First-principles data

Q: What does hybrid DFT (HSE06) give for In on P's site near the interface of pseudomorphic In0.5Ga0.5As on InP(001) (2.1 Å into the InP from interface 1, at a site bonded to 4 In) (remark: one site in one model; this method missed its lab check)?
A: The ε_vert(+1→0) − E_VBM(In0.5Ga0.5As) is 0.38 eV, the reorganization energy in the final charge state, q = +1 → 0 is 0.23 eV, the ε_vert(0→+1) − E_VBM(In0.5Ga0.5As) is -0.05 eV, the reorganization energy in the final charge state, q = 0 → +1 is 0.20 eV and the configuration-coordinate difference ΔQ between the +1 and 0 charge states is 3.5 amu^½ Å.

Task: estimate the hybrid DFT (HSE06) result for missing In atom near the interface of an Al2O3 film on In0.5Ga0.5As(110) (7.0 Å into the In0.5Ga0.5As from interface 2, the lower (110) face of In0.5Ga0.5As against Al2O3, at a site bonded to 4 As) (remark: one site in one model; a metastable level; this method missed its lab check).
Answer: ε_vert(0→-1) − E_VBM(In0.5Ga0.5As) 0.58 eV, reorganization energy in the final charge state, q = 0 → -1 0.30 eV, ε_vert(-1→0) − E_VBM(In0.5Ga0.5As) 0.08 eV, reorganization energy in the final charge state, q = -1 → 0 0.19 eV and configuration-coordinate difference ΔQ between the 0 and -1 charge states 4.2 amu^½ Å